First-principles data

| Crystal | Symmetry | Case | Functional | Average distance from each atom to its closest neighbor [angstrom] | Film thickness (nucleus to nucleus) [angstrom] | Minimum atomic pair distance r_min [angstrom] |
|---|---|---|---|---|---|---|
| (010)-oriented TiWB2 surface | Pmc2_1 | thickness t = 13.4 Å | r²SCAN | 2.054 | 12.13 | 1.756 |